Computed values

1. zinc manganese oxide (Zn35MnO36) (P3m1, No. 156): r²SCAN bulk modulus 149 GPa